{"formula": "Al2CS", "sg": "R3m, #160", "case": "-3.6% biaxial (0001) strain at constant perpendicular cell length", "xc": "DFT (PBE)", "mean electron effective mass [m_e]": 0.32}
{"formula": "RuCuGa6", "sg": "P-6m2", "xc": "DFT (PBE)", "remark": "doubtful: it includes the strain energy of another functional's geometry", "formation energy [eV/atom]": -0.01}
{"formula": "CSi3", "sg": "R3, #146", "xc": "DFT (PBEsol)", "density [g/cm³]": 2.755, "mean distance to the nearest neighbour [Å]": 1.943, "lattice constant a [Å]": 5.941, "lattice constant c [Å]": 17.08, "mean distance from the C site to its 4 nearest neighbours [Å]": 1.909}
{"formula": "intermetallic Li2AgCd", "sg": "F-43m, #216", "xc": "PBEsol+D3(BJ)", "formation energy [eV/atom]": -0.24}
{"formula": "Sn3N4 (tin nitride)", "sg": "I-43d, #220", "xc": "DFT (PBEsol)", "remark": "doubtful: the gap is so narrow that the bands may be inverted", "mean electron effective mass [m_e]": 0.09}
{"formula": "rubidium manganese telluride Rb2MnTe2", "sg": "Ibam, #72", "case": "(001) in-plane biaxial strain of -2.25%", "xc": "mBJ", "net magnetic moment [μB/atom]": 1.00}
{"formula": "Ge2Si3", "sg": "C2/m", "case": "+1% biaxial strain in the (001) plane", "xc": "DFT-LDA", "theoretical band gap [eV]": 0.32}
{"formula": "copper bismuth oxide CuBiO2", "sg": "Immm, #71", "xc": "DFT (PBEsol)", "hole mass (harmonic mean over directions) [m_e]": 1.298}
{"formula": "intermetallic Au4CuIn2Sn", "sg": "Pmm2, #25", "case": "pressure: 12 GPa", "xc": "PET-OMat-S (machine-learned potential)", "volume [Å³/atom]": 18.1}
{"formula": "platinum palladium silicide Pt3PdSi4", "sg": "Pm, #6", "case": "uniaxially strained by +2% along [100]", "xc": "DFT (PBE)", "density of states within about 0.2 eV of the Fermi level [states/eV per atom]": 0.256, "energy relative to the unstrained cell [meV/atom]": 3.408, "uniaxial stress, positive in tension [GPa]": 3.553}
{"formula": "SnO2 (tin dioxide)", "sg": "P6222, #180", "xc": "CHGNet 0.3.0 (machine-learned potential)", "remark": "without LO-TO splitting", "highest zone-center phonon frequency [cm-1]": 825, "measured": "SnO2 (rutile, P42/mnm): highest zone-centre phonon 776 cm⁻¹ (single crystal, B2g, Raman)"}
{"formula": "hafnium tin oxide HfSnO4", "sg": "I41/a, #88", "xc": "r2SCAN meta-GGA", "theoretical band gap [eV]": 3.83}
{"formula": "CdHgSTe", "sg": "Pmm2, #25", "xc": "DFT (PBE)", "shear modulus (Hill average) [GPa]": 13.34, "Young's modulus (Hill average) [GPa]": 36.15, "Poisson's ratio (Hill average)": 0.355, "longitudinal speed of sound in a polycrystal [km/s]": 3.079, "transverse speed of sound in a polycrystal [km/s]": 1.460, "elastic Debye temperature [K]": 155.1}
{"formula": "GaAlN2", "sg": "Pmn21", "case": "+1.6% biaxial strain in the (001) plane, other dimensions held", "xc": "r2SCAN meta-GGA", "theoretical band gap [eV]": 3.15}
{"formula": "Pt3NiSi4", "sg": "Pm", "xc": "DFT (PBEsol)", "volume [Å³/atom]": 14.1}
{"formula": "In2GaAlS6", "sg": "P-6m2", "case": "at 2 GPa", "xc": "PET-OMat-S (machine-learned potential)", "volume [Å³/atom]": 20.9}
{"formula": "Li2CuN", "sg": "P3m1", "xc": "DFT (PBE)", "theoretical band gap [eV]": 0.00}
{"formula": "Mn2Fe2CoNi3", "sg": "P4mm", "case": "at 20 GPa", "xc": "DFT (PBE)", "density of states within about 0.2 eV of the Fermi level [states/eV per atom]": 1.791, "largest spin moment on one atom [μB]": 0.563}
{"formula": "cuprite-type silver(I) oxide", "sg": "Pn-3m, #224", "xc": "PET-MAD-S 1.6 (machine-learned potential)", "elastic constant C11 [GPa]": 82.40, "elastic constant C12 [GPa]": 79.68, "elastic constant C44 [GPa]": -1.88}
{"formula": "HfZrN2", "sg": "P-6m2", "case": "+1.6% biaxial strain in the (0001) plane, other dimensions held", "xc": "TPSS", "density of states within about 0.2 eV of the Fermi level [states/eV per atom]": 0.249}
{"formula": "cobalt silicide Co7Si4", "sg": "P-6m2, #187", "case": "collinear AFM, moments changing sign from one (11-20) plane to the next", "xc": "DFT (PBE)", "remark": "doubtful: the average over energy may be far from the value at the Fermi level itself, and can even change the other way", "density of states within about 0.4 eV of the Fermi level [states/eV per atom]": 1.027}
{"formula": "MgSiO3 (magnesium metasilicate)", "sg": "R32, #155", "case": "uniaxially strained by +1.2% along [1-100]", "xc": "DFT (PBE)", "energy relative to the unstrained cell [meV/atom]": 1.020, "uniaxial stress, positive in tension [GPa]": 3.296}
{"formula": "indium aluminum oxide InAlO3", "sg": "R3c, #161", "xc": "r2SCAN+D4", "remark": "doubtful: it includes the strain energy of another functional's geometry", "formation energy [eV/atom]": -2.61}
{"formula": "Ru2GeSi", "sg": "P21", "case": "-0.75% uniaxial strain along [010]", "xc": "PET-OMAD-S (machine-learned potential)", "volume [Å³/atom]": 13.4}
{"formula": "ordered Ta0.2Nb0.8N", "sg": "R-3m, #166", "xc": "DFT (PBEsol)", "formation energy [eV/atom]": -1.19}
{"formula": "As2I2F11", "sg": "C2", "xc": "r2SCAN+D3(BJ)", "density [g/cm³]": 4.259, "mean distance to the nearest neighbour [Å]": 1.857, "lattice constant a [Å]": 12.55, "lattice constant b [Å]": 8.264, "lattice constant c [Å]": 4.873, "β of the conventional cell [°]": 109.0}
{"formula": "Mo4SSe7", "sg": "P3m1", "xc": "HSE06@PBE", "theoretical band gap [eV]": 1.03}
{"formula": "Ag2PbP2O7", "sg": "P-1", "case": "-2% uniaxial strain along [100]", "xc": "DFT (PBEsol)", "longest distance from O to its first shell of neighbours [Å]": 1.634}
{"formula": "magnesium zinc selenide MgZn2Se3", "sg": "Pmm2, #25", "xc": "DFT (PBE)", "formation energy [eV/atom]": -0.88}
{"formula": "indium carbide InC", "sg": "P63/mmc, #194", "xc": "MACE-MPA-0 (machine-learned potential)", "volume [Å³/atom]": 16.8}
{"formula": "barium zirconium titanium oxide Ba3ZrTi2O9", "sg": "Cmm2, #35", "case": "(100) in-plane biaxial strain of -0.8%", "xc": "r2SCAN meta-GGA", "lattice constant a [Å]": 5.745, "lattice constant b [Å]": 17.02, "lattice constant c [Å]": 4.138, "density [g/cm³]": 6.096, "mean distance to the nearest neighbour [Å]": 2.112, "shortest distance from Zr to its first shell of neighbours [Å]": 2.056}
{"formula": "intermetallic Mn2Co2PdNi3", "sg": "Pmm2, #25", "xc": "LDA (VWN)", "net magnetic moment [μB/atom]": 1.08}